First-principles data

Q: What does PBEsol give for WTiN2 (P-6m2, hexagonal) ((0001)-plane biaxial strain: +2%, cell clamped out of plane)?
A: The mean Fermi velocity is 2.602 10⁵ m/s, the energy relative to the unstrained cell is 19.04 meV/atom and the mean in-plane stress, positive in tension is 15.43 GPa.

Q: What does PBE give for a two-dimensional crystal of ReMoS4 (under an in-plane biaxial strain of +1.5%)?
A: The work function is 4.43 eV.

Q: What does MACE-MPA-0 (machine-learned potential) give for ScTaO4 (P21)?
A: The shear modulus (Hill average) is 93.44 GPa, the Young's modulus (Hill average) is 243.1 GPa, the Poisson's ratio (Hill average) is 0.301, the longitudinal speed of sound in a polycrystal is 6.766 km/s, the transverse speed of sound in a polycrystal is 3.611 km/s and the elastic Debye temperature is 536.8 K.

Task: estimate the PET-OMAD-S (machine-learned potential) result for GeSc2SeTe3 (Imm2) (at 1.5 GPa).
Answer: volume 26.2 Å³ per atom